amorphous SiC:H dielectric whose H atomic fraction is 42% (represented by Si40C44H60), reaction Si-CH3 + H2 → Si-H + CH4 of one molecule with one Si-CH3 bond, at one 1.88 Å bond picked for a low transition state and for a low product, with the attacked Si bonded to 2 C and 2 Si, and the leaving C to 3 H and 1 Si at angles of 108°, 109° and 114° to the bond, in the product / r²SCAN+rVV10 (remark: the glass is a bond-switching model) / distance from the attacked Si to the molecule's attacking H: 1.49 Å